Calculations on a chlorine dopant on a selenium site in HfTeSe (P3m1) (on 1 of 9 sublattice sites) with PBE+D3(BJ) yield a density of states within about 0.4 eV of the Fermi level of 0.250 states/eV per atom. With GGA-PBE, we obtain for the (110) facet of tin diselenide (I$\bar{4}$2d) (d$_{slab}$ = 17.8 Å) an ionization potential of 6.12 eV. Calculations on 1T-niobium disulfide (P$\bar{3}$m1) with r²SCAN (remark: doubtful: it includes the strain energy of another functional's geometry) yield an energy of formation of -1.17 eV per atom. In experiments on NbS2 (phase not stated), the formation enthalpy is -356 kJ/mol (298.15 K). With GGA-PBE, we obtain for a neutral oxygen vacancy in nickel orthosilicate spinel (28-atom simulation cell) (remark: doubtful: the moment doesn't fit the electron count, so bands are partly filled on this k-mesh) a net spin moment of the cell of 15.52 μB and a largest spin moment on one atom of 1.579 μB.